Task: estimate the r²SCAN+rVV10 result for orthorhombic BaSr₂Pd₂ [Cmc2₁].
Answer: number of electrons in occupied 5p states per Ba atom 6.0, occupied Ba 5p band center relative to the Fermi level -14.04 eV, number of electrons in occupied 4d states per Pd atom 9.7 and occupied Pd 4d band center relative to the Fermi level -2.69 eV

Task: estimate the r²SCAN result for Ta5B6 [Cmmm].
Answer: real dielectric function ε_1(633 nm) -2.0 and dielectric loss factor ε″ at 633 nm wavelength 21

Task: estimate the r²SCAN result for rhombohedral CaHfZn₁₇ [R3m].
Answer: mean Ca Bader volume 13.5 Å3, mean Hf Bader volume 17.3 Å3 and mean Zn Bader volume 15.1 Å3

Task: estimate the r²SCAN+rVV10 result for triclinic C₁₅H₁₁NO₄S [P1̄].
Answer: EFG V_zz (N) -8.22 ×10²¹ V/m², electric field gradient asymmetry η at the nitrogen nucleus 0.47, N NQCC (absolute value) 4.06 MHz, highest zero-field quadrupole resonance frequency of the N nuclei 3.53 MHz, EFG V_zz (S) 2.94 ×10²¹ V/m² and electric field gradient asymmetry η at the sulfur nucleus 0.40

Task: estimate the r²SCAN result for monoclinic Zr₂Nb₄Al₃C₃ [C2/c].
Answer: partial DOS of Zr 4d states at E_F per eV and Zr atom 0.52, partial DOS of Nb 4d states at E_F per eV and Nb atom 0.59, partial DOS of Al 3p states at E_F per eV and Al atom 0.13 and partial DOS of C 2p states at E_F per eV and C atom 0.083

Task: estimate the r²SCAN+U result for monoclinic CrO(PO₄) [Cc].
Answer: hole effective mass at 11° from [101̄] 3.2 m_0, hole effective mass along b 3.7 m_0 and hole effective mass at 6° from [101] 7.3 m_0

Task: estimate the r²SCAN result for Eu2O2Te [I4/mmm].
Answer: N(E_F) 1.03 per eV per atom

Q: What does r²SCAN give for Rb2Te2O7 [Pbam]?
A: The energy separation between the two highest valence bands is 0.00 eV.

Task: estimate the r²SCAN result for Li3CuO3 [P42/mnm].
Answer: pressure coefficient of the band gap dE_g/dP 11.9 meV/GPa, calculated band gap volume deformation potential -1.02 eV, calculated hydrostatic deformation potential of the lowest direct gap (dE/d ln V) -0.23 eV and bulk modulus of elasticity 86.2 GPa

Q: What does r²SCAN give for Hf3Al3C [Fd-3m]?
A: The N(E_F) is 0.66 per eV per atom.

Task: estimate the r²SCAN+rVV10 result for trigonal BaAg₃Sb₂ [P3̄m1].
Answer: plasma frequency 3.31 eV, v_F,rms 4.51 ×10⁵ m/s, resistivity–mean free path product (ρλ) 21.9 ×10⁻¹⁶ Ω m², plasma frequency along the direction where it is lowest 2.83 eV, ω_p,max 3.52 eV and ρλ product along the best axis 20.1 ×10⁻¹⁶ Ω m²

Task: estimate the r²SCAN+rVV10 result for monoclinic Ba₃SnP₃ [P2₁/c].
Answer: occupied P 3p band center relative to the valence band maximum -1.78 eV